1. Mg2TaO3 (P-3m1, #164): r2SCAN meta-GGA bulk elastic modulus 210 GPa
2. MoPtNi2 (I4/mmm, #139): DFT (PBEsol) bulk elastic modulus 270 GPa
3. WRuCoIr (Pmmm, #47): DFT (PBEsol) bulk elastic modulus 343 GPa
4. Sc2Sn (P6_3/mmc, #194): HSE06 hybrid DFT bulk elastic modulus 78 GPa
5. perovskite potassium zinc fluoride: AFQMC bulk elastic modulus 73 GPa [observed: bulk modulus = 79.97 GPa (cubic perovskite, 295 K, adiabatic, from single-crystal elastic constants, ultrasonic pulse)]
6. MnInCd (Pmmm, #47): PET-OMat-S (machine-learned potential) bulk elastic modulus 99 GPa
7. MgLaPt (P4/nmm, #129): DFT (PBEsol) bulk elastic modulus 78 GPa
8. Sn2PbO6 (Cm, #8): HSE06 hybrid DFT bulk elastic modulus 129 GPa
9. Ba3P2O2S6 (P-3m1): DFT (PBEsol) bulk elastic modulus 36 GPa
10. Ti3VC2N2 (R-3m, #166): DFT (PBEsol) bulk elastic modulus 294 GPa
11. LaZnSi (P4/nmm): HSE06 hybrid DFT bulk elastic modulus 52 GPa
12. Rb2SnCd2Te4 (C2/m, #12): DFT (PBEsol) bulk elastic modulus 21 GPa
13. Be2Cl3I (Cm): PET-MAD-S 1.6+D3(BJ) (machine-learned potential) bulk elastic modulus 11 GPa
14. Ta2Mo3W (Cmmm, #65): EAM (force field) bulk elastic modulus 243 GPa
15. CaSiN2 (I-42d): DFT (PBEsol) bulk elastic modulus 143 GPa
16. GaAl2As3 (C222): PET-OMAD-S (machine-learned potential) bulk elastic modulus 66 GPa
17. In2Ga3As4P (Cm): MACE-MPA-0 (machine-learned potential) bulk elastic modulus 59 GPa
18. Y4MnFeZn2C2 (I4/mmm): PET-OMat-S (machine-learned potential) bulk elastic modulus 97 GPa
19. Ga2AlPN2 (P3m1, #156): PET-OMat-S (machine-learned potential) bulk elastic modulus 115 GPa
20. CsLiSe (P4/nmm, #129): DFT (PBEsol) bulk elastic modulus 21 GPa
21. ScGaAl2N4 (P-42m, #111): PET-MAD-S 1.6 (machine-learned potential) bulk elastic modulus 181 GPa
22. NbVTa2 (Fm-3m, #225): MACE-MPA-0 (machine-learned potential) bulk elastic modulus 177 GPa
23. CdHgZn3Se5 (Imm2): Stillinger-Weber (force field) bulk elastic modulus 60 GPa
24. LuScBiTe (P1, #1): PET-OMAD-S (machine-learned potential) bulk elastic modulus 56 GPa